Calculated properties

[r2SCAN] SiC in P6₃mc, hexagonal, Si_C at an a-type edge threading dislocation, 4H polytype, Burgers vector 1/3⟨11-20⟩, line along [0001], glide plane (1-100), lowest core structure found, one defect per 10.1 Å of line: distance from Si to its nearest atom (in the bulk, charge 0) = 2.15 Å, Löwdin charge of Si (in the bulk, charge 0) = -0.21 e, relaxation volume (in the bulk, charge 0) = 15.7 Å³
[rev-vdW-DF2] bare RuAl(110), ordered monolayer of the thiol C6HF5S (R-SH → RS* + ½ H2, R = pentafluorophenyl), 2.66 molecules per nm², 1 per cell (remark: r2SCAN+rVV10's magnetism here may be an artefact; a packing with broken molecules is lower, so the layer may not last): mean number of bonds to the surface = 2 per molecule, mean bond length from the molecule's S to the surface's Ru = 2.34 Å
[r2SCAN] ZnO in P63mc, wurtzite structure, in compression along [0001], other stresses relaxed: transverse strain (perpendicular to the load and to [2-1-10], at 10% compressive strain) = 3.7 %, transverse strain (perpendicular to the load and to [2-1-10], at 12% compressive strain) = 4.5 %
[LAK on r²SCAN geometries] amorphous mixed oxide of indium, gallium and zinc in the atomic proportions 3:2:1, Zn atom (bonded to 4 O; to 5 O without the defect; 2.53 Å from the defect) at an O vacancy (charge +2; the missing O was bonded to 2 In, 1 Ga and 1 Zn; nearest metals In at 2.5 Å, Zn at 2.5 Å, In at 2.6 Å, Ga at 3.1 Å and Ga at 3.1 Å) (remark: such values missed their lab check; a learned potential made the glass): quadrupole coupling C_Q of ⁶⁷Zn = -32.0 MHz
[HSE06] ordered Hf₀.₅Zr₀.₅O₂ in Pc, monoclinic, (W_Hf + Hᵢ) complex, polar orthorhombic phase, Hf and Zr in alternate (001) planes, charge -1, spin 1, about C1 symmetry, nucleus: W with 1 H at 1.70 Å and 6 O at 2.05 to 2.20 Å, part of the defect and with the most spin (remark: transition-metal guests' couplings missed their lab check; the orbital term is left out, and may be large; the isotropic part lacks core polarization; in a test radical the isotropic part was over 25% off the all-electron value): axial ¹⁸³W hyperfine coupling b (A∥ = a + 2b) = 12.4 MHz
[HSE06-D3(BJ)//r²SCAN+rVV10 with a CCSD(T) cluster correction] α-cristobalite SiO₂ (101) bearing 2.4 Me3SiO groups/nm² and 2.4 OH/nm², reaction O-H* + ZnEt2 → O-ZnEt* + C2H6 (first ligand exchange), 1.63 nm² cell (remark: not checked against measurements): adsorption energy before reaction (negative if bound) = -0.74 eV, reaction energy (from the separated reactants to the separated products) = -1.44 eV, reaction energy (from the separated reactants to the adsorbed products, before desorption) = -1.70 eV, desorption energy of the gaseous product = 0.26 eV
[HSE06] substitutional F on the O site in amorphous In-Ga-O (In:Ga = 1:1), mean over 6 sites with 1 In + 1 Ga around the defect's anion (remark: a learned potential made the glass; not checked against measurements; a lower hop is often missed; one hop doesn't show how mobile it is): lowest single-hop barrier (charge +1, F moves to another place) = 1.53 eV
[HSE06 ΔSCF on r²SCAN+rVV10 geometries] β-Si₃N₄(0001) (6.0 NH₂/nm², 6.0 NH/nm²), C atom (in C5H5Ni; bonded to H, 2 C and Ni; one of 2 alike) of the adsorbed product of the step N-H* + NiCp2 → N-Ni(C5H5)* + CpH, coverage 0.67 per nm² (remark: not checked against measurements; the product may have lower forms): core-level C 1s binding-energy shift (relative to C bonded to 4 H in gaseous CH4) = -3.37 eV
[ωB97M-V//ωB97X-D3(BJ)] gas-phase dissociative electron attachment e⁻ + Cu(hfac)2 → Cu(hfac)⁻ + hfac, hfac: hexafluoroacetylacetonato (remark: not checked against measurements): thermochemical threshold energy at 0 K = 1.65 eV
[ωB97M-V/SMD//B3LYP-D4] the aqueous cleavage of the Ge-O bond of Ge(GeH3)3-OH (a cluster model of germanium) by acid hydrolysis with H3O⁺, 3 further explicit waters, etchant at 1 mol/L, associative path (remark: this method missed its lab check; the vibrations don't confirm a saddle): gas-phase electronic part of the Gibbs energy barrier at 25 °C = -55.7 kJ/mol, continuum solvation part of the Gibbs energy barrier at 25 °C = 27.2 kJ/mol, zero-point part of the Gibbs energy barrier at 25 °C = 4.2 kJ/mol, thermal enthalpy part of the Gibbs energy barrier at 25 °C = -1.8 kJ/mol, entropic (-TΔS) part of the Gibbs energy barrier at 25 °C = 58.1 kJ/mol
[PBEsol (partly with r²SCAN force constants) + T-matrix and Boltzmann transport] AlSb in F4̄3m, cubic, Hf_Al center, charge +1, no free-carrier scattering, 1e20 defects/cm³ (remark: the same calculation in r2SCAN missed its lab check on dopants that give free carriers; the defect's scattering is probably a little low): lattice thermal conductivity at 200 K = 20.2 W/(m K), lattice thermal conductivity at 400 K = 12.1 W/(m K), lattice thermal conductivity at 600 K = 8.68 W/(m K)
[r²SCAN ΔSCF on r²SCAN+rVV10 geometries] Ru(0001), with a full layer of H in fcc hollows, Al atom (in a molecule with no bond to the surface; bonded to 3 C) of intact adsorbed AlEt3, coverage 0.99 per nm² (remark: its lab check passed, but had no case like this; its calibration, in a metal, may not carry over; a charge-transfer final state, so the main line may lie higher): core-level Al 2p3/2 binding energy (from the Fermi level, calibrated to one measured line) = 72.17 eV